Calculated properties

orthorhombic Pd6AuZn2 (Fmmm) was studied in r²SCAN, where its bulk elastic modulus equals 168 GPa. cubic Ba6In2O (Fm-3m) was studied in r²SCAN, where its bulk elastic modulus equals 21 GPa. Within r²SCAN, tetragonal NbVB (I4/mmm) is found to have a bulk elastic modulus of 243 GPa. orthorhombic V4Si2C (Pbam) was studied in r²SCAN, where its bulk elastic modulus equals 207 GPa.